First-principles data

- aqueous cleavage of the Ge-N bond of Ge(OH)3-NHGeH3 (a cluster model of germanium oxynitride) by OH⁻, 1 M etchant, 3 more waters treated explicitly, associative channel: ωB97M-V/C-PCM//B3LYP-D4 (remark: this method missed its lab check) Gibbs free energy of association of the separated reactants into the reactant complex at 25 °C 0.9 kJ/mol, Gibbs free energy of the first transition state (Ge-O bond formation and H transfer) relative to the separated reactants at 25 °C 26.6 kJ/mol, free-energy difference at 25 °C (first intermediate, an adduct, minus separated reactants) -9.7 kJ/mol, free energy of the hydrogen-transfer transition state TS2 with respect to the isolated reactants at 25 °C 25.2 kJ/mol, free energy of intermediate 2 (an adduct) with respect to the isolated reactants at 25 °C 10.8 kJ/mol, ΔG(separated reactants → H-transfer TS3) at 25 °C 16.8 kJ/mol
- the aqueous oxidation of the Ge-H bond of GeH(GeH3)2-H (a cluster model of germanium) by H2O2 with HCl, 3 further explicit waters, etchant at 1 mol/L, its parts already together, one-step oxidation: ωB97M-V/SMD//B3LYP-D4 (remark: this method missed its lab check) Gibbs free energy of association of the separated reactants into the reactant complex at 25 °C 27.3 kJ/mol, G(TS) − G(separated reactants) at 25 °C for forming Ge-O and H-O while breaking Ge-H and O-O 126.4 kJ/mol, ΔG of the product complex vs. separated reactants (25 °C) -359.7 kJ/mol